Calculated properties

Compound & Case & Method & Remark & Adsorption energy before reaction (negative if bound) [eV] & Reaction energy (from the separated reactants to the product) [eV] \\
\hline
α-quartz SiO2(10-10) with a vicinal silanol density of 7.6 nm⁻² & etch step (*O)2Si(OH)2 + H2O(g) → (*O)Si(OH)3 + *OH (H2O breaking the Si-O back bond; once the site has reacted with 1 H2O), simulation box with 1.31 nm² in-plane area & HSE06-D3(BJ)//r2SCAN+rVV10 with a ωB97M-V cluster correction & not checked against measurements & -0.64 & 0.04 \\